Calculated properties

Task: estimate the MGGAC result for Sn$_4$TiS$_4$Se$_6$ (P3m1) (remark: doubtful).
Answer: electron effective mass 0.53 electron masses

Q: What does HSE12s give for AgIn$_2$AsTe$_2$ (I$\bar{4}$m2)?
A: The electron effective mass is 0.06 electron masses.

Task: estimate the HSE06 result for KIBr$_2$ (P6$_3$/mmc).
Answer: electron effective mass 0.67 electron masses

Q: What does PBEsol give for Na$_2$HgSnCl$_6$ (R3)?
A: The electron effective mass is 0.71 electron masses.

Task: estimate the PBEsol result for CuMg2AlTe4 (I-42m).
Answer: electron effective mass 0.14 electron masses

Q: What does PBEsol give for Sb$_3$O$_4$Br (P4/mmm)?
A: The electron effective mass is 0.25 electron masses.

Task: estimate the rVV10 result for Pd$_3$Nb$_2$O$_8$ (P$\bar{1}$).
Answer: electron effective mass 1.68 electron masses

Task: estimate the PBEsol+D3(BJ) result for AuPS2 (Cm).
Answer: electron effective mass 0.22 electron masses

Task: estimate the mTASK result for ordered BaS$_{0.8}$Se$_{0.2}$ (C2/m) (remark: doubtful).
Answer: electron effective mass 0.47 electron masses

Task: estimate the LAK result for Al$_4$PN$_3$ (P$\bar{4}$3m).
Answer: electron effective mass 0.22 electron masses

Task: estimate the r2SCAN result for Cu2GeO2 (C2/c).
Answer: electron effective mass 0.49 electron masses

Q: What does LDA give for MgZn$_3$Se$_3$Te (P3m1)?
A: The electron effective mass is 0.09 electron masses.

Task: estimate the r2SCAN result for Au3TaSe2Te2 (Cmm2).
Answer: electron effective mass 0.25 electron masses

Q: What does r2SCAN give for CaMg2In2N4 (Cm)?
A: The electron effective mass is 0.17 electron masses.

Q: What does vdW-DF-C09 give for MgHgS2 (R-3m)?
A: The electron effective mass is 0.23 electron masses.

Q: What does mTASK give for BaB$_2$C$_2$ (I4/mcm)?
A: The electron effective mass is 0.77 electron masses.

Task: estimate the HLE17 result for monoclinic MgPb3SeSTe2 (Pm).
Answer: electron effective mass 0.48 electron masses

Task: estimate the PBEsol result for AuGaSTe (Cc) (remark: doubtful).
Answer: electron effective mass 0.25 electron masses

Task: estimate the PBEsol result for Y3LuO8 (Cm) (remark: doubtful).
Answer: electron effective mass 1.29 electron masses

Q: What does r2SCAN give for Na$_2$CdZn$_3$AlGaTe$_8$ (P1)?
A: The electron effective mass is 0.16 electron masses.

Q: What does r2SCAN give for Zn$_2$AlBiO$_6$ (R3)?
A: The electron effective mass is 0.25 electron masses.

Q: What does HSE06 give for MgZn$_2$SeTe$_2$ (P3m1)?
A: The electron effective mass is 0.16 electron masses.

Q: What does r2SCAN give for BeCd$_2$Zn$_2$Se$_5$ (Imm2)?
A: The electron effective mass is 0.14 electron masses.

Q: What does r2SCAN-L give for TlCaRhI$_6$ (P312)?
A: The electron effective mass is 0.89 electron masses.

Q: What does PBEsol give for CsRb$_2$InI$_6$ (R3)?
A: The electron effective mass is 0.68 electron masses.

Task: estimate the PBEsol result for RbCdInBr6 (P312).
Answer: electron effective mass 0.49 electron masses

Q: What does r2SCAN give for Zn$_2$AlNO$_2$ (Cmc2$_1$)?
A: The electron effective mass is 0.27 electron masses.

Task: estimate the PBEsol result for CsAg$_2$YCl$_6$ (R$\bar{3}$).
Answer: electron effective mass 0.48 electron masses

Q: What does HSE06 give for SnZnSe$_2$ (P6$_3$mc)?
A: The electron effective mass is 0.38 electron masses.

Task: estimate the LDA result for Ag3VS2Se2 (Cmm2) (remark: doubtful).
Answer: electron effective mass 3.29 electron masses

Q: What does BEEF-vdW give for CdZn$_3$SeTe$_3$ (R3m)?
A: The electron effective mass is 0.07 electron masses.

Q: What does LDA give for ScAgS$_2$ (P$\bar{3}$m1)?
A: The electron effective mass is 0.29 electron masses.